Computed values

MnFeCo3PtNi2 (space group P2/m, no. 10) | PET-OMat-S (machine-learned potential) | shear modulus (Hill average) 81.11 GPa | Young's modulus (Hill average) 211.0 GPa | highest zone-centre vibration of the computed cell 271.1 cm⁻¹ | energy of mixing from Fe2Co3PtNi2 and Mn2Co3PtNi2 in the Cmmm structure -3.600 meV/atom | Poisson's ratio (Hill average) 0.301 | longitudinal speed of sound in a polycrystal 5.199 km/s
Nb3CN2(010) (space group P2_1, no. 4), 15.6 Å film | r2SCAN meta-GGA | surface energy 2.43 J/m²
CsRbHOCl(010) (space group Cm, no. 8), 12.9 Å film | r2SCAN+D4 | electron affinity 0.97 eV
intermetallic MoRu2Al(110) (space group P4/mmm, no. 123), 4.2 Å film | r2SCAN+SOC | density of states within about 0.2 eV of the Fermi level 0.721 states/eV per atom
In3AsS2(001) (space group Immm, no. 71), 11.9 Å film | TASK (remark: doubtful) | work function 4.44 eV
intermetallic BaMg4In8 (space group C2/m, no. 12), neutral magnesium self-interstitial, 26-atom cell, from the pure elements | PET-MAD-S 1.6 (machine-learned potential) | defect formation energy 1.04 eV
intermetallic Ca2PtAu (space group Fm-3m, no. 225), zirconium on the calcium site, 1 in 16 | vdW-DF-cx (remark: doubtful: it includes the strain energy of another functional's geometry) | substitution energy 0.23 eV
Ta2Nb2Ru (space group I4/mmm), (110) surface, 4.5 Å film | DFT (PBEsol) | density of states within about 0.2 eV of the Fermi level 1.271 states/eV per atom
Ir4YBiO12 (space group C2/m) | MACE-MPA-0 (machine-learned potential) | volume 13.0 Å³ per atom
intermetallic Pd5Sn (space group Cmmm, no. 65) | DFT-LDA | density of states within about 0.2 eV of the Fermi level 0.698 states/eV per atom
Fe8Al2Si (iron aluminum silicide) (space group C2/m, no. 12) | HSE06 hybrid DFT | density of states within about 0.4 eV of the Fermi level 0.344 states/eV per atom | spin polarisation near the Fermi level -30.35 % | largest spin moment on one atom 2.867 μB
uranium nitride chloride (space group P4/nmm, no. 129) | optPBE-vdW | largest spin moment on one atom 1.959 μB
intermetallic LaIr3Ni2 (space group P6/mmm, no. 191), neutral iridium-on-nickel antisite defect, 36-atom cell | HSE06 hybrid DFT | density of states within about 0.4 eV of the Fermi level 0.588 states/eV per atom
GdNi4Ge (gadolinium nickel germanide) (space group Cmmm, no. 65) | HSE06 hybrid DFT | density of states within about 0.4 eV of the Fermi level 0.405 states/eV per atom | spin polarisation near the Fermi level 6.31 % | largest spin moment on one atom 7.158 μB
intermetallic CoCuAl2(110) (space group Fm-3m, no. 225), 8.2 Å film | MVS | work function 4.76 eV
hafnium monosulfide (space group I4_1md, no. 109) | r2SCAN meta-GGA | lattice constant a 3.399 Å | lattice constant c 11.85 Å | density 10.22 g/cm³ | mean distance to the nearest neighbour 2.599 Å | shortest distance between two atoms 2.599 Å